DFT results

- manganese palladium germanide (MnPdGe) (#189): r²SCAN transport spin polarisation Pt 42 %, minimum plasma frequency over all directions 3.76 eV, intraband plasma frequency maximised over crystal directions 4.74 eV, ρ × λ 16.2 10⁻¹⁶ Ω m², ρ × λ (best axis) 11.9 10⁻¹⁶ Ω m², resistivity–mean free path product along the least favorable axis 19.7 10⁻¹⁶ Ω m²